At the harmonic transition-state theory on RPBE//rev-vdW-DF2 level, the reaction TiF4* → TiF3* + F* on Al-terminated γ-TiAl(110) precovered with 6.6 C2H5 per nm² (supercell area of 1.37 nm²) (remark: the surface itself rearranges; the layer rearranges into a higher form than its reference, and a lower one may exist; may include a further rebuilding of the surface; any barrier to entering the layer is left out; may be too fast, as any rise to the separated fragments isn't counted) shows a log10 of the reaction probability per collision from the gas (300 °C, if the layer doesn't block it) of -19.8.

At the harmonic transition-state theory on rev-vdW-DF2 level, the reaction (CH3)2NNH2* → CH3N(CH2)NH2* + H* on Mo(110) precovered with 10.7 O per nm² (1.12 nm² cell) (remark: this method missed its lab check on clean surfaces' barriers; the layer has a lower arrangement that the search missed; the barrier may be too high, as the path starts above the reactants' lowest state; the layer rearranges into a higher form than its reference, and a lower one may exist; any barrier to entering the layer is left out; may be too fast, as any rise to the separated fragments isn't counted) shows a log10 of the reaction probability per collision from the gas (300 °C, if the layer doesn't block it) of -2.2.

At the harmonic transition-state theory on rev-vdW-DF2 level, the reaction Ru(hfac)2(CO)2* → Ru(CF3C(O)CC(CF3)O)(hfac)(CO)2* + H* on Ru(0001) precovered with 3.8 CO per nm² (1.59 nm² cell, hfac: hexafluoroacetylacetonate) (remark: this method missed its lab check on clean surfaces' barriers; the barrier may be too high, as the path starts above the reactants' lowest state; any barrier to entering the layer is left out; may be too fast, as any rise to the separated fragments isn't counted) shows a log10 of the reaction probability per collision from the gas (300 °C, if the layer doesn't block it) of 0.0.

At the harmonic transition-state theory on optB88-vdW//rev-vdW-DF2 level, the reaction Si2H6* → 2 SiH3* on Si-terminated TaSi2(10-12) precovered with 6.5 I per nm² (1.53 nm² cell) (remark: the same calculation in rev-vdW-DF2 missed its lab check on clean surfaces' barriers; the surface itself rearranges; the layer rearranges into a higher form than its reference, and a lower one may exist; the search may have missed a lower arrangement of the layer; any barrier to entering the layer is left out; no saddle, and the path may rise further) shows a log10 of the reaction probability per collision from the gas (300 °C, if the layer doesn't block it) of -18.7.

According to harmonic transition-state theory on rev-vdW-DF2, SiBr2* dissociation to SiBr* + Br* over Si-precovered, Si-terminated NbSi2(10-12) (15.6 adatoms/nm²) (supercell area of 1.53 nm²) (remark: this method missed its lab check on clean surfaces' barriers; the layer has a lower arrangement that the search missed; the surface itself rearranges; the layer is metastable) has a log10 of the reaction probability per collision from the gas (300 °C) of 0.0.

According to harmonic transition-state theory on r2SCAN+rVV10//rev-vdW-DF2, the reaction Ti(N(CH3)2)2Cl2* → Ti(N(CH3)2)2Cl* + Cl* on Si-terminated C54-TiSi2(111) precovered with 13.9 H per nm² (supercell area of 1.36 nm²) (remark: the same calculation in rev-vdW-DF2 missed its lab check on clean surfaces' barriers; the surface itself rearranges; may include a further rebuilding of the surface; any barrier to entering the layer is left out; may be too fast, as any rise to the separated fragments isn't counted) has a log10 of the reaction probability per collision from the gas (300 °C, if the layer doesn't block it) of -10.0.

According to harmonic transition-state theory on optB88-vdW//rev-vdW-DF2, CH3CH2I* → CH2CH2I* + H* on Ir(111) precovered with 2.9 PF3/nm² (supercell area of 1.03 nm²) (remark: the same calculation in rev-vdW-DF2 missed its lab check on clean surfaces' barriers; any barrier to entering the layer is left out) has a log10 of the reaction probability per collision from the gas (300 °C, if the layer doesn't block it) of -2.6.

According to harmonic transition-state theory on rev-vdW-DF2, the reaction HCHO* → CH2* + O* on Rh(111) precovered with 3.0 CH2CHCH2 per nm² (1.01 nm² cell) (remark: this method missed its lab check on clean surfaces' barriers; any barrier to entering the layer is left out) has a log10 of the reaction probability per collision from the gas (300 °C, if the layer doesn't block it) of -4.0.

According to harmonic transition-state theory on RPBE//rev-vdW-DF2, the reaction SiH2Cl2* → SiH2Cl* + Cl* on Si-terminated tetragonal WSi2(112) precovered with 4.8 CH3 per nm² (1.24 nm² cell) (remark: the barrier may be too high, as the path starts above the reactants' lowest state; the layer rearranges into a higher form than its reference, and a lower one may exist) has a log10 of the reaction probability per collision from the gas (300 °C, if the layer doesn't block it) of -27.1.

At the harmonic transition-state theory on rev-vdW-DF2 level, the reaction Rh(CH2CHCH2)(CO)2* → Rh(CH2CHCH2)(CO)* + CO* on Si-terminated MnP-type RhSi(011) (axes b < a < c) precovered with 12.6 H per nm² (supercell area of 1.58 nm²) (remark: this method missed its lab check on clean surfaces' barriers; the surface itself rearranges; the layer rearranges into a higher form than its reference, and a lower one may exist; no saddle was found on the path; may be too fast, as any rise to the separated fragments isn't counted) shows a log10 of the reaction probability per collision from the gas (300 °C, if the layer doesn't block it) of -2.7.

At the harmonic transition-state theory on r2SCAN+rVV10//rev-vdW-DF2 level, the reaction Ru(C6H6)(chd)* → Ru(cyclo[CCHCHCHCHCH])(chd)* + H* on Al-terminated RuAl(100) precovered with 22.3 Ru per nm² (1.61 nm² cell, chd: 1,3-cyclohexadiene) (remark: the same calculation in rev-vdW-DF2 missed its lab check on clean surfaces' barriers; the barrier may be far too high, as the path may not begin at the reactant's lowest pose; the program warned about an electronic state; the search may have missed a lower arrangement of the layer; a lower path, on which other bonds change too, may exist; the barrier may be too low, as DFT didn't follow the whole path; may be too fast, as any rise to the separated fragments isn't counted) shows a log10 of the reaction probability per collision from the gas (300 °C) of 0.0.

At the harmonic transition-state theory on RPBE//rev-vdW-DF2 level, SiH2Cl2(ads) → SiH2Cl(ads) + Cl(ads) on Si-terminated PtSi(011), axes b < a < c, at an Si precoverage of 15.8 nm⁻² (supercell area of 1.58 nm²) (remark: the search may have missed a lower arrangement of the layer) shows a log10 of the reaction probability per collision from the gas (300 °C) of -12.2.

At the harmonic transition-state theory on RPBE//rev-vdW-DF2 level, the reaction Mo(C6H6)2* → Mo(C6H6)* + C6H6* on Si-terminated tetragonal MoSi2(112) precovered with 3.6 N(CH3)2 per nm² (1.65 nm² cell) (remark: the barrier may be too high, as the path starts above the reactants' lowest state; only an estimate, as no saddle converged; may be too fast, as any rise to the separated fragments isn't counted) shows a log10 of the reaction probability per collision from the gas (300 °C, if the layer doesn't block it) of -44.9.

According to harmonic transition-state theory on rev-vdW-DF2, the dissociation of adsorbed MoOCl4 into adsorbed MoOCl3 and adsorbed Cl on the Si-terminated (110) surface of Mo3Si precovered with 7.4 Cl per nm² (supercell area of 1.35 nm²) (remark: this method missed its lab check on clean surfaces' barriers; the layer rearranges into a higher form than its reference, and a lower one may exist; any barrier to entering the layer is left out; only an estimate, as no saddle converged; may be too fast, as any rise to the separated fragments isn't counted) has a log10 of the reaction probability per collision from the gas (300 °C, if the layer doesn't block it) of -7.7.

At the harmonic transition-state theory on RPBE//rev-vdW-DF2 level, the reaction AlCl3* → AlCl2* + Cl* on Al-terminated Al3Ta(110) precovered with 8.6 CH3O per nm² (supercell area of 1.4 nm²) (remark: the saddle has no imaginary mode on a rigid slab; the surface itself rearranges; counts from the reactant's rearranged layer; the top may be too high, as its layer is in a higher form than the reactant's; may be too fast, as any rise to the separated fragments isn't counted) shows a log10 of the reaction probability per collision from the gas (300 °C, if the layer doesn't block it) of -37.0.

At the harmonic transition-state theory on r2SCAN+rVV10//rev-vdW-DF2 level, the reaction NiCp(NO)* → Ni(NO)* + (Cp)* on Ni-terminated δ-Ni2Si(100) (axes b < a < c) precovered with 2.9 N(CH3)2 per nm² (supercell area of 1.05 nm²) (remark: the same calculation in rev-vdW-DF2 missed its lab check on clean surfaces' barriers; the barrier may be too high, as the path starts above the reactants' lowest state; the layer rearranges into a higher form than its reference, and a lower one may exist; a lower path, on which other bonds change too, may exist; may be too fast, as any rise to the separated fragments isn't counted) shows a log10 of the reaction probability per collision from the gas (300 °C, if the layer doesn't block it) of 0.0.